DFT results

Within DFT-PBEsol, TaCoSi (space group Pnma) is found to have a shear modulus G of 144 GPa and a tensile modulus of 362 GPa.